rev-vdW-DF2 gives strontium lead fluoride (SrPbF4) (P4/nmm, #129) an electron effective mass of 0.65 m_e.